* Hf$_{2}$Sn$_{2}$Se$_{3}$S$_{5}$ (Cm, #8): LDA (remark: doubtful: it includes the strain energy of another functional's geometry) energy of mixing from Sn4Se3S5 and Hf4Se3S5 in the Cm structure 52.58 meV/atom